First-principles data

With DFT (PBE), we obtain for rhombohedral ordered In0.5Ga0.5AlO3 (R3) (-3.6% (10-10) biaxial strain) (remark: doubtful) a hole effective mass (harmonic mean over directions) of 1.565 m_e.
With PET-OMat-S (machine-learned potential), we obtain for orthorhombic RuCo3Si8 (Cmmm) (at a pressure of 5 GPa) a mean atomic volume of 13.1 Å^3/atom.
Calculations on rhombohedral In6GaAs7 (R3m) with PET-MAD-S 1.6 (machine-learned potential) yield an E_form of -0.38 eV per atom.
Calculations on tetragonal Ba3NiP2O (P4/mmm) with PET-OMat-S (machine-learned potential) yield a mean atomic volume of 30.1 Å^3/atom.
Calculations on tetragonal NiFe2 (I4/mmm) with AM05 yield a mean atomic volume of 10.8 Å^3/atom.
With DFT (PBEsol), we obtain for Sc2InAlO6 (Cm) a mean atomic volume of 11.5 Å^3/atom.
Calculations on hexagonal Ti3AlB2 (P63/mmc) with PET-MAD-S 1.6 (machine-learned potential) yield an E_form of -0.38 eV per atom.
With r2SCAN meta-GGA, we obtain for a two-dimensional crystal of HfPtS2Se2 (remark: doubtful) an electron affinity (EA) of 4.89 eV.